{"compound": "gaseous ZrH(iPr)3", "system": "name: hydridotriisopropylzirconium", "method": "G0W0@ωB97X-D3(BJ)//ωB97X-D3(BJ)", "remark": "not checked against measurements", "E_B of occupied level 13 (numbered from the HOMO, degenerate levels grouped) [eV]": 18.7, "E_B of occupied level 14 (numbered from the HOMO, degenerate levels grouped) [eV]": 22.3, "E_B of occupied level 15 (numbered from the HOMO, degenerate levels grouped) [eV]": 24.3, "E_B of occupied level 16 (numbered from the HOMO, degenerate levels grouped) [eV]": 24.6, "E_B of occupied level 17 (numbered from the HOMO, degenerate levels grouped) [eV]": 35.6}
{"compound": "SiHCl₃ adsorbed on hydroxylated hexagonal La₂O₃(0001) with 10.0 OH per nm²", "system": "not dissociated, surface concentration 0.83E14 cm-2", "method": "HSE06-D3//r2SCAN+rVV10", "remark": "not checked against measurements; one of several forms of this termination; the surface is metastable, as it has a lower form; at best metastable, as a reacted form is lower in r2SCAN+rVV10", "binding energy to the surface (negative if bound) [eV]": -2.52}
{"compound": "a-Ga-Zn-O (cation ratio Ga:Zn = 1:2)", "system": "O atom (neighbours Ga at 1.87 Å (which has 4 O), Zn at 1.96 Å (4 O), Zn at 2.03 Å (4 O), Zn at 2.12 Å (4 O); 2.69 Å from the defect) at an O vacancy (charge +2; the missing O was bonded to 1 Ga and 2 Zn; nearest metals Zn at 2.3 Å, Zn at 2.6 Å, Ga at 2.9 Å, Zn at 3.1 Å and Zn at 3.1 Å), broadened by 1 eV, energy scale aligned to the experimental peak of ZnO", "method": "LAK with a full core hole on r2SCAN geometries", "remark": "such values missed their lab check; a learned potential made the glass", "O K-edge absorption threshold (taken at a cross-section of 0.25 Mb) [eV]": 532.62, "O K-edge absorption centroid position in the 528–548 eV window [eV]": 538.35, "E_peak of the O K-edge absorption (single peak) [eV]": 535.9}
{"compound": "bare p(2×2) buckled-dimer (100) surface of germanium modified by adding 1.6 oxygen atoms per square nanometer", "system": "recoil ejection of Ge from the surface, kick along the outward normal to the Ge atom, which has 3 Ge-Ge and 2 Ge-O bonds to the surface and lies 0.82 Å below the highest atom, 1.28 nm² cell at 0 K, one trajectory after a recoil of 5.984 eV, the departing fragment being the kicked atoms with any ligands that hung on them, less any that have broken away", "method": "r2SCAN molecular dynamics", "peak retarding force on the leaving fragment [eV/Å]": 2.86, "height of the departing fragment above its starting position at the greatest restoring force [Å]": 0.65}
{"compound": "P_Ge at a Ge dangling-bond site backed by three Ge atoms near the Ge(001)/GeO₂ interface", "system": "0.8 Å on the germanium side of interface no. 1", "method": "r²SCAN", "remark": "one site in one model; shallow levels aren't counted", "single stable charge state over the full range of E_F in the Ge gap [e]": 0.00}
{"compound": "solid C4HF10Sb (SMILES FC(F)(F)[C](F)(F)[SbH][C](F)(F)C(F)(F)F)", "system": "type: molecular crystal, space group: P21/c, Z (primitive): 4, model: ordered (actual crystal disordered)", "method": "rev-vdW-DF2", "remark": "this method missed its lab check on differences between like compounds; melting and decomposition are ignored; this functional's sublimation energies depend on the pseudopotentials", "log₁₀[p_vap(-100 °C)/Pa]": -2.2, "log₁₀[p_vap(-50 °C)/Pa]": 1.8, "log₁₀[p_vap(0 °C)/Pa]": 4.3, "log₁₀[p_vap(25 °C)/Pa]": 5.3, "temperature for a sublimation pressure of 1 Torr [K]": 229}
{"compound": "In-Ga-Zn oxide (amorphous, 2:1:2 metal atomic ratio)", "system": "O atom (bonded to 2 In and 1 Ga; 2.91 Å from the defect) at interstitial H (charge -1; as a hydroxyl; nearest metals In at 2.6 Å, In at 2.7 Å, Ga at 2.7 Å, In at 2.8 Å and In at 3.0 Å)", "method": "r²SCAN", "remark": "such values missed their lab check; a learned potential made the glass; it may ionize in a larger cell; metals trap two of the electrons, and in HSE06 such forms are almost never as stable as charge +1; includes a lasting rearrangement of the glass", "¹⁷O quadrupole coupling constant (C_Q) [MHz]": 4.68, "quadrupolar asymmetry parameter η_Q": 0.33}
{"compound": "Ta2AlC", "space_group": "P63/mmc", "system": "Ir migration by the vacancy mechanism, on Al's site, paired with a vacancy of Al", "method": "r²SCAN", "magnetic moment of Ir at the transition state [Bohr magnetons]": 0, "defect relaxation volume in the saddle-point configuration [Å3]": 0.7, "shortest Ir-Al interatomic distance at the saddle point [Å]": 2.47, "shortest Ir-Ta interatomic distance at the saddle point [Å]": 2.58}
{"compound": "wurtzite Al0.75Sc0.25N with Zn on 8.33% of the cation sites and Ti on 8.33% of the cation sites", "system": "stress-free, one quasi-random Al28Sc12Ti4Zn4N48 cell, uniform polarization reversal through the layered hexagonal structure", "method": "HSE06 on r2SCAN+rVV10 geometries", "computed energy gap (at the transition state) [eV]": 2.29}
{"compound": "W", "space_group": "Im-3m", "system": "randomly placed Ti atoms on W sites, 6.0 per 100 lattice sites", "method": "GGA-PBEsol", "root-mean-square displacement of atoms from their ideal lattice positions [Å]": 0.01, "max. principal strain vs. ideal crystal of equal volume, any cell, ±2 % points [%]": 0.1}
{"compound": "Zr(NMe2)4 adsorbed on bare Cu2O(111)", "system": "not dissociated, surface concentration 0.81E14 cm-2", "method": "HSE06-D3//r2SCAN+rVV10", "remark": "not checked against measurements", "binding energy to the surface (negative if bound) [eV]": -4.36}
{"compound": "magnesium zinc selenide (MgZnSe₂)", "space_group": "#115", "system": "Ga replacing Zn, alloy with an ordered atomic arrangement", "method": "r2SCAN+rVV10", "gallium Bader net charge at a total defect charge of +1 [e]": 1.14}
{"compound": "the La adatom on Si-terminated ThSi2-type LaSi2(101)", "system": "top atoms shifted to the lowest form found in the cut's own cell", "method": "r²SCAN", "remark": "not checked against measurements; its lowest form is La on Si's site plus Si adatom; a lower path may exist; uses lower magnetic states in which it wasn't relaxed; this form of the face wouldn't be stable in equilibrium", "Vineyard prefactor for hopping along [010] [THz]": 4.4, "magnitude of the imaginary frequency at the saddle point, along [010] [THz]": 1.2}
{"compound": "bare CoSi2(111), ending in a Si-Co-Si trilayer", "system": "ordered monolayer of the amine C12H27N (R-NH2 → RNH2*, R = dodecyl), 4.1 molecules per nm², 2 per cell", "method": "r2SCAN+rVV10 on rev-vdW-DF2 geometries", "remark": "not checked against measurements; not every molecule is bonded to the surface", "per-molecule reaction energy ΔE_r (from the uncoated surface and gaseous reactant, ΔE_r < 0 favorable) [eV]": -1.78}
{"compound": "amorphous Ga-Zn oxide (Ga:Zn = 5:1)", "system": "O atom (neighbours Ga at 1.82 Å (which has 4 O), Ga at 1.95 Å (4 O), Zn at 1.99 Å (4 O)), defect-free, quenched sample 6, 1 eV broadening, energy scale calibrated to ZnO's measured peak", "method": "r2SCAN with half a core hole", "remark": "not checked against measurements; a learned potential made the glass", "O K-edge XANES peak height (absolute cross section, peak 1 of 4) [Mb]": 1.10, "O K-edge XANES peak height (absolute cross section, 2nd of 4 peaks) [Mb]": 1.02, "O K-edge XANES intensity at the top of peak 3 of 4 (as a cross section) [Mb]": 0.82, "oxygen K-edge X-ray absorption cross section at peak 4 of 4 [Mb]": 0.53}
{"compound": "LiF surface with (100) orientation", "system": "ligand transfer F* + PCl3 → Cl* + PFCl2, which hands Cl to a top Li atom (originally bonded to 5 F), surface area of 1.18 nm² per cell", "method": "r2SCAN+rVV10", "remark": "the product has a lower form", "new chlorine–lithium bond length in the product [Å]": 2.31}